Formula	Symmetry	System	Theory	Enthalpy of formation [eV per atom]
Mn₅Ge₃	P6₃/mcm	-	r²SCAN	-0.19
K3Mo4Tc2Sb3Se3	Amm2	-	r2SCAN+rVV10	-0.50
Mo3Sb	P4/nmm	-	r²SCAN	0.04
La₁₆TbIr₁₅O₄₈	P1	-	r2SCANh	-2.35
Ag₃VO₄	C2/c	-	HSEsol	-1.15
Hf₂N₂Te	P4₂/mmc	-	r²SCAN	-1.62
ZrSiSb	I4/mmm	-	r²SCAN	-0.58
Hg	Fm-3m	-	r2SCAN+rVV10	0.01
Ba24SbN7F24	Cm	-	r2SCANh	-2.88
ScSe	P6₃/mmc	-	r²SCAN	-1.81
TmLuO₂(O₂)	P2/m	-	r2SCAN+rVV10	-3.32
CoIr₂	P6̄m2	-	r²SCAN	0.04
Zr₃Ru₂In₂	I4/mmm	treated as non-magnetic	r²SCAN	-0.47
Ag₁₅AlSn₇TcSe₈S₁₆	P1	-	r2SCAN+rVV10	-0.29
MnNb2O3	P4/mmm	-	PBEsol	-1.89
CdZn₂Sn₃N₆	I4̄	-	r2SCAN+rVV10	-0.06
Pd₃₀Rh₆Te₂₃	P1	-	r²SCAN	-0.33
Sc2AuGa	Fm-3m	-	r²SCAN	-0.75
Cd₃Zn₇Al₄Se₁₅	Cm	-	r²SCAN	-0.84
Ca₅Zn₁₂GaSb₁₂	P3̄1m	-	HSEsol	-0.45
Mg₄VO₅	I4/m	-	HSE06	-2.73
Zr(TeO₃)₂	P4₁2₁2	-	r²SCAN	-1.92
RhPt₂Hg₂Ga₂	I4/mmm	-	PBEsol	-0.37
Gd₃TaO₄N₂	Cmc2₁	-	HSE06	-2.72
TiMo₂Au	P4₂/mmc	-	r²SCAN	-0.02
BiGa(BO₃)₂	R3̄	-	HSE06	-2.04
Ca₂CuAsTe	P6₃/mmc	-	r2SCAN+rVV10	-1.31
Ti₂Nb₃S₂	I4/mmm	-	r²SCAN	-0.88
Rh₅Bi₈	P1̄	-	r²SCAN	-0.18
Ba₃SnSi₃Se	Cmce	treated as non-magnetic	r2SCAN+rVV10	-0.98
BaSc₂Cu₉	R3̄m	-	r²SCAN	-0.07
Sr₄PtBO₃N	Imm2	-	r2SCAN+rVV10	-2.02